Cr4ZnGeC2 [P-6m2]; SevenNet-l3i5 (machine-learned potential); bulk modulus K: 150 GPa
HgCdSnSe2S2 [C2], constrained to the HgZnSnSe2S2 lattice; GGA-PBEsol; average distance from each atom to its closest neighbor: 2.479 Å; mean distance between the cadmium site and the 4 closest atoms: 2.556 Å
W2S3Te [P3m1], -3.6% uniaxial strain along [1-100], other dimensions held; PBE+D3(BJ); average distance from each atom to its closest neighbor: 2.440 Å; minimum first-shell distance around W: 2.382 Å; longest W bond length in the first coordination shell: 2.711 Å
PdPt2Si3 [P4mm]; DFT-LDA; average DOS within approximately ±0.4 eV of the Fermi level: 0.181 states/eV per atom